{"compound": "C1 N4 Si2", "space_group": "Aea2, #41", "system": "Ru on the C site", "method": "DFT-r2SCAN", "d_min(Ru–N), q = +2 [Å]": 1.70, "Δr(Ru) from the lattice site, q = +2 [Å]": 1.13, "d_min(Ru–N), q = +1 [Å]": 1.69, "Δr(Ru) from the lattice site, q = +1 [Å]": 1.02, "d_min(Ru–N), q = -1 [Å]": 1.74, "Δr(Ru) from the lattice site, q = -1 [Å]": 1.19}